ωB97X-D3(BJ) gives gaseous MoCl4(PMe3)2⁻ (quartet, anion of: tetrachlorobis(trimethylphosphine)molybdenum) a maximum Hirshfeld spin population on a single Cl atom of 0.11 and a Hirshfeld spin population on each trimethylphosphine ligand of 0.08.
ωB97X-D3(BJ) gives gaseous AsCl2Br⁻ (doublet, anion of: bromodichloroarsine) a maximum Hirshfeld spin population on a single Cl atom of 0.09 and a Hirshfeld Nα − Nβ for the Br atom of 0.05.
ωB97X-D3(BJ) predicts that gaseous SnCl3(SMe)⁺ (doublet, cation of: trichloro(methanethiolato)tin) has a maximum Hirshfeld spin population on a single Cl atom of 0.01 and a Hirshfeld spin population on the methanethiolato ligand of 0.96.
ωB97X-D3(BJ) gives gaseous TiCl3(O2CH)⁻ (doublet, anion of: trichloro(formato)titanium) a maximum Hirshfeld spin population on a single Cl atom of 0.03 and a Hirshfeld spin population on the formato ligand of 0.03.
ωB97X-D3(BJ) gives gaseous ZrCl4(OMe2)⁻ (doublet, anion of: tetrachloro(dimethyl ether)zirconium) a maximum Hirshfeld spin population on a single Cl atom of 0.06 and a Hirshfeld spin population on the dimethyl ether ligand of 0.04.
ωB97X-D3(BJ) gives gaseous GeCl3(OH)⁻ (doublet, anion of: trichloro(hydroxy)germane) a maximum Hirshfeld spin population on a single Cl atom of 0.21 and a Hirshfeld ρs(OH ligand) of 0.04.
ωB97X-D3(BJ) gives gaseous TaCl4(StBu)⁺ (doublet, cation of: (tert-butanethiolato)tetrachlorotantalum) a maximum Hirshfeld spin population on a single Cl atom of 0.06 and a Hirshfeld spin population on the tert-butanethiolato ligand of 0.88.
ωB97X-D3(BJ) gives gaseous AlCl3(NCMe)⁺ (doublet, cation of: (acetonitrile)trichloroaluminium) a maximum Hirshfeld spin population on a single Cl atom of 0.49 and a Hirshfeld spin population on the acetonitrile ligand of 0.00.
ωB97X-D3(BJ) gives gaseous PCl2(SMe)⁺ (doublet, cation of: dichloro(methanethiolato)phosphine) a maximum Hirshfeld spin population on a single Cl atom of 0.14 and a Hirshfeld spin population on the methanethiolato ligand of 0.30.
ωB97X-D3(BJ) gives gaseous TaCl4(NEtMe)⁺ (doublet, cation of: tetrachloro(ethylmethylamido)tantalum) (remark: the ion is at best metastable) a maximum Hirshfeld spin population on a single Cl atom of 0.06 and a spin population on the NMeEt fragment from Hirshfeld analysis of 0.90.
ωB97X-D3(BJ) predicts that gaseous AlCl2Br⁺ (doublet, cation of: bromodichloroaluminium) has a maximum Hirshfeld spin population on a single Cl atom of 0.31 and a Hirshfeld Nα − Nβ for the Br atom of 0.68.
ωB97X-D3(BJ) predicts that gaseous MoCl3(OMe)⁻ (quartet, anion of: trichloro(methoxo)molybdenum) has a maximum Hirshfeld spin population on a single Cl atom of 0.14 and a Hirshfeld spin density on the methoxy group of 0.11.
ωB97X-D3(BJ) predicts that gaseous ZrCl4(NCMe)⁺ (doublet, cation of: (acetonitrile)tetrachlorozirconium) has a maximum Hirshfeld spin population on a single Cl atom of 0.50 and a Hirshfeld spin population on the acetonitrile ligand of 0.00.
ωB97X-D3(BJ) predicts that gaseous MoCl5(SMe2) (name: pentachloro(dimethyl sulfide)molybdenum) has a maximum Hirshfeld spin population on a single Cl atom of 0.08 and a Hirshfeld spin population on the dimethyl sulfide ligand of 0.01.
ωB97X-D3(BJ) gives gaseous MoCl3(NH2)⁻ (quartet, anion of: amidotrichloromolybdenum) a maximum Hirshfeld spin population on a single Cl atom of 0.13 and a sum of Hirshfeld atomic spin populations over the amido ligand of 0.07.
ωB97X-D3(BJ) predicts that gaseous SiCl3(NEt2)⁻ (doublet, anion of: trichloro(diethylamino)silane) has a maximum Hirshfeld spin population on a single Cl atom of 0.19 and a diethylamido ligand spin population (Hirshfeld) of 0.06.
ωB97X-D3(BJ) predicts that gaseous TaCl5(PMe3)⁺ (doublet, cation of: pentachloro(trimethylphosphine)tantalum) has a maximum Hirshfeld spin population on a single Cl atom of 0.12 and a Hirshfeld spin population on the PMe3 ligand of 0.73.
ωB97X-D3(BJ) predicts that gaseous PCl2Br⁻ (doublet, anion of: bromodichlorophosphine) has a maximum Hirshfeld spin population on a single Cl atom of 0.11 and a Hirshfeld Nα − Nβ for the Br atom of 0.06.
ωB97X-D3(BJ) predicts that gaseous GeCl3(OCH2CF3)⁻ (doublet, anion of: trichloro(2,2,2-trifluoroethoxy)germane) has a maximum Hirshfeld spin population on a single Cl atom of 0.23 and a Hirshfeld spin population on the 2,2,2-trifluoroethoxo ligand of 0.03.
ωB97X-D3(BJ) predicts that gaseous BCl2(O2CH)⁺ (doublet, cation of: dichloro(formato)borane) has a maximum Hirshfeld spin population on a single Cl atom of 0.42 and a Hirshfeld spin population on the formato ligand of 0.56.
ωB97X-D3(BJ) gives gaseous GaCl3(CO)⁺ (doublet, cation of: carbonyltrichlorogallium) a maximum Hirshfeld spin population on a single Cl atom of 0.50 and an unpaired spin population on the carbon monoxide ligand from Hirshfeld analysis of 0.00.
ωB97X-D3(BJ) predicts that gaseous GeCl3(OSiH3)⁺ (doublet, cation of: trichloro(siloxy)germane) (remark: the ion is at best metastable) has a maximum Hirshfeld spin population on a single Cl atom of 0.36 and a Hirshfeld spin population on the siloxo ligand of 0.61.
ωB97X-D3(BJ) gives gaseous LaCl3(NH3)⁺ (doublet, cation of: amminetrichlorolanthanum) a maximum Hirshfeld spin population on a single Cl atom of 0.52 and a Hirshfeld spin population of the ammine ligand of 0.00.
ωB97X-D3(BJ) predicts that gaseous ZrCl3(dmp)⁻ (doublet, anion of: trichloro(3-dimethylaminopropyl)zirconium) has a maximum Hirshfeld spin population on a single Cl atom of 0.06 and a Hirshfeld spin population on the 3-dimethylaminopropyl ligand of 0.08.